First-principles data

Ti3InN (#221) by Meep, on r2SCAN → WGP extinction ratio at 365 nm 25.8 dB, WGP transmittance at 365 nm 66 %